Computed values

With HSE06, we obtain for the (11-20) surface of Pb3S2Se (P-3m1) (8.4 Å film) an E$_{vac}$ − E$_{CBM}$ of 3.17 eV. With HSE06@PBE, we obtain for the monoclinic InGaO$_3$(100) surface (6.4 Å film) an E$_{vac}$ − E$_{CBM}$ of 4.48 eV.